At the r2SCAN+rVV10 level, SiMe3(OH) adsorbed on α-quartz SiO2(0001) with 9.7 geminal silanols per nm² (coverage 0.70 per nm², intact) (remark: this method missed its lab check) shows an adsorption energy (negative if bound) of -0.76 eV.
At the r2SCAN+rVV10 level, MgCp2 adsorbed on chlorinated monoclinic HfO2(-111), with 2.3 terminal Cl and 6.9 bridging Cl per nm² (coverage 0.76 per nm², intact) (remark: not checked against measurements) shows an adsorption energy (negative if bound) of -0.52 eV.
According to rev-vdW-DF2//r2SCAN+rVV10, 3-hexyne adsorbed on Si(100)-(2×1), with one Cl on each dimer atom (coverage 0.85 per nm², intact) (remark: not checked against measurements; at best metastable, as a reacted form is lower in r2SCAN+rVV10) has an adsorption energy (negative if bound) of -0.38 eV.
At the ωB97M-V//r2SCAN+rVV10 level, Ru(acac)3 on hydroxylated α-Al2O3(0001) (15.3 bridging OH/nm²) (coverage 0.73 per nm², intact) (remark: not checked against measurements) shows an adsorption energy (negative if bound) of -1.17 eV.